First-principles data

Compound; Space group; System; Theory; Remark; Result
Si3N4; P31c; α-Si3N4-type structure, in shear on (0001) along [11-20], other stresses relaxed; RPBE; "the same calculation in r2SCAN missed its lab check; the indices depend on the axes' setting, which may be turned 180° about c from the usual one"; τ_ideal (true shear stress, first peak) 40.6 GPa
AlAs; -; interstitial calcium atom, in the lowest form on its migration path; r2SCAN meta-GGA; not checked against measurements; isotropic elastic dipole in charge state +2 with the Fermi level at the VBM (positive for lattice expansion) 10.9 eV
polar o-phase (Pca21) Hf0.5Zr0.5O2(001) with RuAl(110) top and bottom contacts shorted together; -; 8 cation planes thick, ordered alloy, CsCl-type RuAl strained to fit the film, abrupt single-domain model, polarization counted from cubic fluorite, with 1/2 O added for each outermost cation at its top interface, at the bottom electrode; PBEsol on r²SCAN+rVV10 geometries; "the same calculation in r2SCAN+rVV10 missed its lab check; includes any change in the interface's bonding"; change in electron Schottky barrier height on polarization reversal (P away from minus toward the electrode) -0.08 eV
3R-MoS2; R3m, no. 160; silver-on-molybdenum substitution; HSE06 hybrid DFT; "a charge may not be stable; a lower state may be missing"; lowest stable charge state -2 e
amorphous Si40O70 (SiOₓ, x = 1.75); -; reaction Si-O + HBr → Si-Br + H-O of one molecule with one Si-O bond, at one 1.63 Å bond picked as typical, with the attacked Si bonded to 4 O, and the leaving O to 2 Si at an angle of 137° to the bond; transition-state theory on r²SCAN+rVV10; "not checked against measurements; the glass is a bond-switching model; rough, as the saddle's unstable mode wasn't resolved; no tunnelling or back reaction"; "lg A at 25 °C (prefactor A in s⁻¹, incl. ZPVE contribution) 11.0; lg k at 400 °C (rate constant k in s⁻¹, reactant molecule already beside the bond) -1.1; common logarithm of the rate per bond in s⁻¹ at sorption equilibrium with 1 bar of gas at 400 °C -7.4; lg A at 400 °C (prefactor A in s⁻¹, incl. ZPVE contribution) 11.4; lg k at 900 °C (rate constant k in s⁻¹, reactant molecule already beside the bond) 4.3; common logarithm of the rate per bond in s⁻¹ at sorption equilibrium with 1 bar of gas at 900 °C -2.1"
non-crystalline HfO2 layer over a non-crystalline SiO2 underlayer; -; "Hf atom (bonded to 1 H at 2.03 Å and 6 O at 2.05 to 2.19 Å; bonded to the added H; 3.5 Å into the amorphous HfO2 from the interface) at interstitial H (charge -1; 5.2 Å into the amorphous HfO2 from the interface) in a stack"; r²SCAN ΔSCF on HSE06 geometries; "atoms' shifts narrowly missed their lab check; one small model of the interface; includes a wider rearrangement of the stack; the frozen core made Hf's shifts 21% too large in test molecules"; Hf 4f chemical shift relative to the same atom in the absence of the defect -0.28 eV
BN; F-43m, no. 216; undissociated screw dislocation with interstitial Mg at its core,, Burgers vector 1/2⟨110⟩, line along ⟨110⟩, lowest core structure found, one defect per 10.2 Å of line; r2SCAN meta-GGA; this method missed its lab check in Si; "dislocation binding energy for a Fermi level 1.66 eV above the valence band maximum, positive if attractive 6.39 eV; dislocation binding energy for a Fermi level 3.68 eV above the valence band maximum, positive if attractive 8.47 eV"
free-standing (001) slab of antipolar orthorhombic (Pbca) HfO2 with 6 cation layers; -; indexed on a 10.0 × 5.2 × 5.0 Å cell, bare, doped with 1 Al for Hf and 1 interstitial H per 52 Å² cell, dopants in the outermost cation layer; r²SCAN+rVV10; not checked against measurements; "dopant solution energy (sources: corundum and H2O, sink: monoclinic HfO2) -1.170 eV per Al; ΔE_vac(doped) − ΔE_vac(undoped) with ΔE_vac taken as dopant-side face minus far face -0.99 eV"
adsorbate-free Au(111) surface; -; ordered monolayer of the sulfonic acid C8H18O3S (R-SO3H → RSO3* + ½ H2, R = octyl), 3.92 molecules per nm², 2 per cell; BEEF-vdW on rev-vdW-DF2 geometries; "not checked against measurements; without the herringbone reconstruction"; "grafting energy per molecule from the vapour onto the ungrafted surface (favourable when negative) -0.27 eV; Φ_bare 5.39 eV"
W(CO)6/AlN(10-10) adsorption system with a bare substrate; -; coverage 1.08 per nm², intact; HSE06-D3//r²SCAN+rVV10; "not checked against measurements; at best metastable, as a reacted form is lower in r2SCAN+rVV10; a bond of the surface opens"; adsorption energy E_ads (negative = exothermic) -4.12 eV
B diffusion along the [1-100] symmetric tilt boundary with a (11-23) boundary plane in hcp Ru; -; -; r2SCAN meta-GGA; this method missed its lab check; ΔE_seg (reference: most stable solute site in bulk Ru, negative = segregation favored) -2.09 eV
atomic N on Cp-precovered Mo(110) (2.3 Cp/nm²); -; 1.75 nm² cell; rev-vdW-DF2; this method missed its lab check on clean surfaces; formation energy (reference species: NH3(g), H2(g)) -1.09 eV